Computed values

amorphous In-Ga oxide (In:Ga = 1:5), O atom (of a hydroxyl; neighbours Ga at 1.87 Å (which has 5 O), In at 2.19 Å (5 O); H at 0.978 Å; 0.98 Å from the defect) at interstitial H (charge +1; as a hydroxyl; nearest metals Ga at 2.4 Å, Ga at 2.5 Å, In at 2.7 Å, Ga at 2.8 Å and Ga at 3.0 Å) by r2SCAN with a full core hole (remark: such values missed their lab check; a learned potential made the glass) => shift of the onset of the O K-edge absorption (relative to the same atom without the defect) 2.25 eV, shift of the centroid of the O K-edge absorption (relative to the same atom without the defect) 0.87 eV
a-In–Ga–Zn–O with cation ratio In:Ga:Zn = 1:1:2, O atom (neighbours Ga at 1.86 Å (which has 4 O), Zn at 2.07 Å (4 O), Zn at 2.19 Å (4 O), In at 2.20 Å (5 O); 2.89 Å from the defect) at an O vacancy (charge 0; the missing O was bonded to 1 In, 1 Ga and 2 Zn; nearest metals Zn at 1.8 Å, In at 1.9 Å, Zn at 1.9 Å, Ga at 2.5 Å and Zn at 3.4 Å) by r2SCAN with half a core hole (remark: such values missed their lab check; a learned potential made the glass) => shift of the onset of the O K-edge absorption (relative to the same atom without the defect) 0.03 eV, shift of the centroid of the O K-edge absorption (relative to the same atom without the defect) -0.28 eV
amorphous indium-zinc oxide (2:1 In:Zn), O atom (neighbours In at 2.12 Å (which has 5 O), In at 2.18 Å (6 O), In at 2.22 Å (5 O), In at 2.23 Å (6 O); 2.38 Å from the defect) at an O vacancy (charge +2; the missing O was bonded to 3 In and 1 Zn; nearest metals Zn at 1.9 Å, In at 2.1 Å, In at 2.4 Å, In at 2.9 Å and In at 3.3 Å) by r2SCAN with a full core hole (remark: such values missed their lab check; a learned potential made the glass; includes a lasting rearrangement of the glass) => shift of the onset of the O K-edge absorption (relative to the same atom without the defect) 0.38 eV, shift of the centroid of the O K-edge absorption (relative to the same atom without the defect) -0.19 eV
amorphous Ga-Zn oxide (Ga:Zn = 1:5), O atom (neighbours Ga at 1.90 Å (which has 4 O), Ga at 2.02 Å (5 O), Zn at 2.06 Å (4 O), Zn at 2.12 Å (4 O); 3.36 Å from the defect) at an O vacancy (charge +2; the missing O was bonded to 1 Ga and 2 Zn; nearest metals Zn at 1.8 Å, Zn at 1.8 Å, Ga at 2.9 Å, Zn at 3.1 Å and Zn at 3.5 Å) by r2SCAN with a full core hole (remark: such values missed their lab check; a learned potential made the glass) => shift of the onset of the O K-edge absorption (relative to the same atom without the defect) -0.03 eV, shift of the centroid of the O K-edge absorption (relative to the same atom without the defect) -0.16 eV
a-In–Ga–Zn–O with cation ratio In:Ga:Zn = 2:3:1, O atom (neighbours Ga at 1.88 Å (which has 4 O), Zn at 2.09 Å (4 O), In at 2.21 Å (5 O), Ga at 2.23 Å (5 O); 2.1 Å from the defect) at an O vacancy (charge +2; the missing O was bonded to 1 In and 2 Ga; nearest metals In at 2.0 Å, Ga at 2.3 Å, Ga at 2.5 Å, Ga at 3.5 Å and Ga at 3.7 Å) by LAK with a full core hole on r2SCAN geometries (remark: such values missed their lab check; a learned potential made the glass; includes a lasting rearrangement of the glass) => shift of the onset of the O K-edge absorption (relative to the same atom without the defect) -0.64 eV, shift of the centroid of the O K-edge absorption (relative to the same atom without the defect) -0.53 eV
amorphous InGaZnO4, O atom (neighbours Ga at 1.85 Å (which has 4 O), Zn at 1.91 Å (4 O), In at 2.16 Å (5 O); 1.68 Å from the defect) at an O vacancy (charge +2; the missing O was bonded to 1 In, 1 Ga and 2 Zn; nearest metals Zn at 1.9 Å, Ga at 2.0 Å, Zn at 2.4 Å, In at 2.5 Å and Ga at 3.2 Å) by LAK with a full core hole on r2SCAN geometries (remark: such values missed their lab check; a learned potential made the glass) => shift of the onset of the O K-edge absorption (relative to the same atom without the defect) 0.89 eV, shift of the centroid of the O K-edge absorption (relative to the same atom without the defect) 0.39 eV
a-In–Ga–Zn–O with cation ratio In:Ga:Zn = 5:1:6, O atom (of a hydroxyl; neighbours Zn at 2.04 Å (which has 4 O), Zn at 2.22 Å (5 O), In at 2.52 Å (6 O); H at 0.970 Å; 0.97 Å from the defect) at interstitial H (charge +1; as a hydroxyl; nearest metals Zn at 2.4 Å, Ga at 2.6 Å, Zn at 2.6 Å, Zn at 2.7 Å and In at 2.8 Å) by r2SCAN with half a core hole (remark: such values missed their lab check; a learned potential made the glass) => shift of the onset of the O K-edge absorption (relative to the same atom without the defect) 2.30 eV, shift of the centroid of the O K-edge absorption (relative to the same atom without the defect) 1.24 eV
amorphous indium-gallium oxide (3:1 In:Ga), O atom (of a hydroxyl; neighbours Ga at 2.05 Å (which has 5 O), In at 2.20 Å (6 O), In at 2.47 Å (5 O); H at 1.000 Å; 1.0 Å from the defect) at interstitial H (charge +1; as a hydroxyl; nearest metals Ga at 2.4 Å, In at 2.6 Å, In at 2.7 Å, In at 2.9 Å and In at 3.1 Å) by LAK with a full core hole on r2SCAN geometries (remark: such values missed their lab check; a learned potential made the glass) => shift of the onset of the O K-edge absorption (relative to the same atom without the defect) 1.70 eV, shift of the centroid of the O K-edge absorption (relative to the same atom without the defect) 0.75 eV
amorphous gallium-zinc oxide (1:2 Ga:Zn), O atom (neighbours Zn at 1.80 Å (which has 3 O), Ga at 1.89 Å (4 O), Zn at 1.99 Å (5 O), Zn at 2.16 Å (4 O); 3.59 Å from the defect) at an O vacancy (charge +2; the missing O was bonded to 1 Ga and 3 Zn; nearest metals Zn at 2.5 Å, Zn at 2.7 Å, Zn at 2.8 Å, Zn at 2.9 Å and Ga at 3.0 Å) by LAK with a full core hole on r2SCAN geometries (remark: such values missed their lab check; a learned potential made the glass; includes a lasting rearrangement of the glass) => shift of the onset of the O K-edge absorption (relative to the same atom without the defect) -0.09 eV, shift of the centroid of the O K-edge absorption (relative to the same atom without the defect) 0.10 eV
a-In–Ga–Zn–O with cation ratio In:Ga:Zn = 5:1:3, O atom (neighbours Zn at 1.95 Å (which has 4 O), In at 2.10 Å (5 O), In at 2.20 Å (5 O), In at 2.37 Å (6 O); 1.8 Å from the defect) at an O vacancy (charge +2; the missing O was bonded to 2 In and 2 Zn; nearest metals Zn at 1.8 Å, Zn at 2.0 Å, In at 2.4 Å, In at 2.4 Å and Ga at 3.1 Å) by r2SCAN with half a core hole (remark: such values missed their lab check; a learned potential made the glass; includes a lasting rearrangement of the glass) => shift of the onset of the O K-edge absorption (relative to the same atom without the defect) 0.18 eV, shift of the centroid of the O K-edge absorption (relative to the same atom without the defect) -0.04 eV
amorphous In-Ga-Zn oxide (In:Ga:Zn = 3:2:1), O atom (neighbours In at 2.08 Å (which has 4 O), In at 2.10 Å (6 O), In at 2.11 Å (5 O), In at 2.23 Å (6 O); 2.82 Å from the defect) at an O vacancy (charge +2; the missing O was bonded to 4 In; nearest metals In at 2.4 Å, In at 2.6 Å, In at 2.6 Å, In at 2.7 Å and Ga at 3.8 Å) by LAK with a full core hole on r2SCAN geometries (remark: such values missed their lab check; a learned potential made the glass) => shift of the onset of the O K-edge absorption (relative to the same atom without the defect) -0.12 eV, shift of the centroid of the O K-edge absorption (relative to the same atom without the defect) -0.03 eV
amorphous indium-gallium oxide (2:1 In:Ga), O atom (neighbours Ga at 1.81 Å (which has 4 O), Ga at 1.90 Å (4 O), In at 2.13 Å (6 O); 3.4 Å from the defect) at an O vacancy (charge 0; the missing O was bonded to 1 In and 2 Ga; nearest metals In at 1.5 Å, Ga at 1.9 Å, In at 3.2 Å, Ga at 3.2 Å and Ga at 3.4 Å) by r2SCAN with a full core hole (remark: such values missed their lab check; a learned potential made the glass; includes a lasting rearrangement of the glass) => shift of the onset of the O K-edge absorption (relative to the same atom without the defect) 0.51 eV, shift of the centroid of the O K-edge absorption (relative to the same atom without the defect) -0.09 eV